Computed values

| Compound | Symmetry | System | Method | Remark | Bulk resistivity at room temperature [μΩ-cm] |
|---|---|---|---|---|---|
| tetragonal ZnScZr$_2$ | P4mm | with the lattice vectors of MgScZr$_2$ | r2SCAN | - | 141.2 |
| tetragonal RhCu$_2$Zn$_4$ | I4/mmm | - | PBEsol | - | 16.8 |
| Ta2BP | P63/mmc | - | r2SCAN | - | 18.7 |
| hexagonal Hf$_3$ZrC$_4$ | P$\bar{6}$m2 | - | PBEsol | - | 12.6 |
| Zr3ZnPtNiAl3 | P-6 | - | PBEsol | doubtful | 201.7 |
| CdZr3N | Pmmm | on the lattice of MgZr3N | PBEsol | - | 39.1 |
| tetragonal Mo$_2$Al | I4/mmm | - | r2SCAN | - | 41.9 |
| hexagonal NiIr$_5$ | P$\bar{6}$m2 | with the lattice vectors of NiCu$_5$ | r2SCAN | - | 5.9 |
| HfSi | Cmcm | - | PBEsol | - | 11.2 |
| Ti3Ge | Cmcm | - | PBEsol | - | 60.8 |
| orthorhombic Ti$_2$TaCu$_3$ | Pmmm | - | PBEsol | - | 25.1 |
| AgPd | P4/nmm | 4 + 4 superlattice | PBEsol | - | 10.8 |